According to ωB97X-D3(BJ), gaseous TiF (name: titanium monofluoride) has a ZPE of 0.041 eV and an ωe of 659 cm⁻¹. According to ωB97X-D3(BJ), gaseous SiCl2BrI (name: bromodichloroiodosilane) has a ZPE of 0.169 eV, a smallest harmonic wavenumber of 94 cm⁻¹ and a highest harmonic vibrational frequency of 622 cm⁻¹. According to ωB97X-D3(BJ), gaseous MoO(OH) (name: hydroxooxomolybdenum) has a ZPE of 0.426 eV. According to ωB97X-D3(BJ), gaseous CoBr(CO)⁺ (quartet, cation of: bromo(carbonyl)cobalt) has a ZPE of 0.228 eV, a smallest harmonic wavenumber of 19 cm⁻¹ and a highest harmonic vibrational frequency of 2363 cm⁻¹. At the ωB97X-D3(BJ) level, gaseous ReMe4 (name: tetramethylrhenium) shows a ZPE of 3.843 eV. According to ωB97X-D3(BJ), gaseous SiI(NMe2)3 (name: tris(dimethylamino)iodosilane) has a ZPE of 6.860 eV. At the ωB97X-D3(BJ) level, gaseous InMePh⁺ (singlet, cation of: methyl(phenyl)indium) shows a ZPE of 3.468 eV. According to ωB97X-D3(BJ), gaseous MoO2(NEtMe)⁻ (singlet, anion of: (ethylmethylamido)dioxomolybdenum) has a ZPE of 3.161 eV.